Computed values

Calculations on an F atom (bonded to N; one of 3 alike) of intact adsorbed NF3 on clean (-111) face of HfO2 in the monoclinic phase (coverage 0.76 per nm²) with r2SCAN ΔSCF on r2SCAN+rVV10 geometries (remark: not checked against measurements; at best metastable, as a reacted form is lower) yield an initial-state component of the F 1s binding energy shift with respect to F bound to N in gaseous NF3 of 0.76 eV.